thorium disilicide (1 0 5) [I41/amd] by r²SCAN+rVV10 => surface energy 1.14 J/m²